bare Ge(100) p(2×2) surface with tilted dimers, Si atom (in C4H13N2Si; bonded to H and 2 N, and to Ge of the surface) of the adsorbed product of the step SiH(NMe2)3 → SiH(NMe2)2* + NMe2*, 0.78 nm⁻² coverage by r²SCAN on r²SCAN+rVV10 geometries (remark: the product may have lower forms) → Bader charge of Si (ground state) 2.19 e, Bader charge of Si (with the core hole, counting its charge) 1.62 e, adsorbate's gain of Bader electrons with the core hole (which overstates the charge transfer) 0.73
pristine TiN (100) facet, Si atom (bonded to 4 O, and to N of the surface) of intact adsorbed Si(OEt)4, 0.86 nm⁻² coverage by r²SCAN on r²SCAN+rVV10 geometries (remark: the hole is probably overscreened in this small cell) → Bader charge of Si (with the core hole, counting its charge) 2.94 e, adsorbate's gain of Bader electrons with the core hole (which overstates the charge transfer) 0.87